formula; case; method; remark; initial-state Ga 1s binding-energy shift (relative to its element's mean in the defect-free film) [eV]; initial-state Ga 1s binding-energy shift (relative to the same atom without the defect) [eV]
a-InGaZnO₄; "Ga atom (bonded to 4 O; 3.28 Å from the defect) at interstitial H (charge -1; as H on metal; nearest metals Ga at 1.6 Å, Zn at 2.9 Å, Ga at 3.2 Å, In at 3.2 Å and Ga at 3.3 Å)"; DFT-r2SCAN; "not checked against measurements; a learned potential made the glass; usually not the lowest form at this charge; without the cell's charged background, about 0.2 eV higher per unit of positive charge; with the core hole its sign may differ"; 0.05; 0.08